First-principles data

MoAs (molybdenum monoarsenide) in P6$_{3}$/mmc / DFT (PBEsol) / mean density of states in a window of roughly ±0.4 eV centred on E$_{F}$: 0.482 states/eV per atom
ordered W$_{0.5}$Mo$_{0.5}$Si$_{2}$ in Pmmn, neutral missing molybdenum atom, 24-atom simulation cell / DFT (PBE) (remark: doubtful: the average over energy may be far from the value at the Fermi level itself, and can even change the other way) / mean density of states in a window of roughly ±0.4 eV centred on E$_{F}$: 0.163 states/eV per atom
PbSiGe2 in Pmm2, Sb substituting for Pb, 1 in 8 / DFT (PBE) / mean density of states in a window of roughly ±0.4 eV centred on E$_{F}$: 0.161 states/eV per atom
PdRuSi$_{4}$ in R$\bar{3}$m, neutral hydrogen interstitial defect, 24-atom simulation cell / DFT-LDA / mean density of states in a window of roughly ±0.4 eV centred on E$_{F}$: 0.294 states/eV per atom
NbSiC$_{2}$ in P3m1 / WC / mean density of states in a window of roughly ±0.4 eV centred on E$_{F}$: 0.353 states/eV per atom
Pd$_{2}$CaSi$_{2}$ in I4/mmm / DFT (PBE) / mean density of states in a window of roughly ±0.4 eV centred on E$_{F}$: 0.507 states/eV per atom
ordered Mo$_{0.5}$W$_{0.5}$N in P$\bar{6}$m2, tin replacing molybdenum (site 1 of 2), 16.7% Sn substitution / r2SCAN meta-GGA / mean density of states in a window of roughly ±0.4 eV centred on E$_{F}$: 0.466 states/eV per atom
HfZr3N4 in P-1, C substituting for N (site 5 of 5), 1 in 16 / DFT (PBEsol) / mean density of states in a window of roughly ±0.4 eV centred on E$_{F}$: 0.310 states/eV per atom
AlW$_{3}$C$_{2}$ in P6$_{3}$/mmc, gallium replacing aluminum, 25% Ga substitution / DFT (PBEsol) / mean density of states in a window of roughly ±0.4 eV centred on E$_{F}$: 0.608 states/eV per atom
TaWS3Se in P3m1, Cl substituting for S (site 2 of 3), 1 in 12 / PBE+D3(BJ) / mean density of states in a window of roughly ±0.4 eV centred on E$_{F}$: 0.323 states/eV per atom
Ga$_{3}$AsSb$_{2}$ in P3m1, neutral missing antimony atom (site 1 of 2), 24-atom simulation cell / DFT (PBE) (remark: doubtful) / mean density of states in a window of roughly ±0.4 eV centred on E$_{F}$: 0.165 states/eV per atom
ordered TiGe$_{0.5}$Si$_{1.5}$ in P2 / r2SCAN meta-GGA / mean density of states in a window of roughly ±0.4 eV centred on E$_{F}$: 0.340 states/eV per atom